Task: estimate the BEEF-vdW result for rubidium potassium gold antimonide (RbKAuSb) (P21/m, #11).
Answer: atomic volume 38.4 Å³/atom